Simulation summary

## AlH2(acac) adsorbed on Al/Rh-terminated RhAl(110), acac: acetylacetonate
detailed balance with unit sticking on r2SCAN+rVV10//rev-vdW-DF2 results
remark: the same calculation in rev-vdW-DF2 missed its lab check on binding energies
log10 of the desorption rate constant in s⁻¹ (200 °C): -21.0
log10 of the desorption rate constant in s⁻¹ (300 °C): -14.3
log10 of the desorption rate constant in s⁻¹ (400 °C): -9.6

## the reaction MoO2F2* + H* → MoO2F* + HF* on Mo(110) precovered with 10.7 H per nm², 1.12 nm² cell
r2SCAN+rVV10//rev-vdW-DF2 results
remark: the same calculation in rev-vdW-DF2 missed its lab check on clean surfaces' barriers; the barrier may be too high, as the path starts above the reactants' lowest state; only an estimate, as no saddle converged; the clean surface's value is doubtful
energy of the transition state less that on the clean surface, both relative to the gas: 0.53 eV